Nb2AsP (Imm2, No. 44), (010) surface, d_slab = 6.8 Å; optB88-vdW (remark: doubtful: it includes the strain energy of another functional's geometry); surface energy 2.52 J m-2